First-principles data

| formula | space group | case | observed | theory | remark | computed band gap [eV] |
|---|---|---|---|---|---|---|
| γ-indium monoselenide | - | uniaxial strain ε = -2% along [11̄00] | unstrained InSe (rhombohedral, R3m): band gap = 1.32 eV (indirect) | HSE06+D3 | - | 1.35 |
| CuAgAl2S3Te | Cm | - | - | SCAN0 | - | 2.95 |
| ScMg₂SbO₆ | R3, #146 | - | - | DD-PBE0 | - | 6.41 |
| C₁₂H₈AgN₅O₃ | C2, #5 | - | - | HSE06+D3 | - | 3.35 |
| carbon diselenide (CSe₂) | R3̄c, #167 | - | - | rev-vdW-DF2 | - | 1.96 |
| Hf₂Ca₃S₇ | I4/mmm, #139 | - | - | vdW-DF | - | 0.30 |
| CoN | F-43m | -2% biaxial strain in the (110) plane | - | HSE06 | - | 0.00 |
| Hg₂AuAg₃O₈ | P1̄, #2 | - | - | LDA | - | 0.68 |
| Ni₃PtGe₄ | Pm, #6 | uniaxial strain ε = +3% along [010] | - | r²SCAN | - | 0.00 |
| ordered Sn₀.₅Ge₀.₀₆₂₅Si₀.₄₃₇₅ | P4̄, #81 | - | - | r²SCAN | - | 0.29 |
| LaO₂ | Fm3̄m, #225 | - | - | WC | doubtful: a missing or small moment may come from starting with too little spin, or none | 0.00 |
| Fe₂SmC₂ | I4/mmm, #139 | (100) biaxial strain, ε = +1.5% | - | v2-sregTM | - | 0.00 |